Computed values

compound, space group, case, theory, remark, result
monoclinic Mg2V2O7 (magnesium vanadium oxide), #15, "substitutional gold on the magnesium site, substitution level 1/8", DFT (r2SCAN), -, calculated largest E_g near the Fermi energy 1.198 eV; calculated energy gap between occupied and unoccupied states 0.820 eV
Ca2Ir2Al3, C2/m, "(100) surface, 9.4 Å film", N12, -, calculated band-gap energy 0.0 eV
cubic Na6TeSeH2, #225, -, r2SCANh, -, calculated band-gap energy 4.0 eV
InTi2N MAX phase, -, "substitutional hafnium on the indium site, 25% Hf substitution", DFT (r2SCAN), -, lattice parameter a 3.060 angstrom; cell length c 14.23 angstrom; average distance from the dopant site to its 12 nearest neighbors 3.085 angstrom; change in cell volume per atom 0.847 %
HfCoSi, P4/nmm, -, hybrid DFT (HSE06), -, DOS within ~0.4 eV of E_F 0.417 states/eV per atom
rhombohedral K3Au3As2 (potassium gold arsenide), #166, "neutral missing potassium atom (18-fold site), 32-atom host supercell, chemical potentials taken from the elemental phases", r2SCAN+D3(BJ), doubtful: it includes the strain energy of another functional's geometry, E_f 2.3 eV
gamma AlTi, -, "substitutional ruthenium on the titanium site, substitution level 1/16", mBEEF, doubtful: it includes the strain energy of another functional's geometry, energy of substitution -0.1 eV
tetragonal MgHgTe2 (magnesium mercury telluride), #122, "substitutional silver on the magnesium site, 25% Ag substitution", MGGAC, -, calculated largest E_g near the Fermi energy 1.645 eV; calculated energy gap between occupied and unoccupied states 0.000 eV
tetragonal Ag3SiTe4, #121, "(100) surface, 12.3 Å thick layer", DFT-PBEsol, "doubtful: the cells may differ in a second way, such as a distortion that only some of them made, so their differences needn't come from the stated change", surface energy 0.3 J/m2
rhombohedral KNa2Cu3P2 (potassium sodium copper phosphide), #166, "substitutional magnesium on the sodium site, substitution level 1/8", r2SCAN+D4, doubtful: it includes the strain energy of another functional's geometry, energy of substitution 0.9 eV
trigonal intermetallic Mg6Pd2Cu, #164, "(11-20) surface, 6.9 Å thick layer", DFT (r2SCAN), -, calculated band-gap energy 0.0 eV
triclinic intermetallic Ti4FeCoIn2, #2, -, HSE03, -, calculated band-gap energy 0.0 eV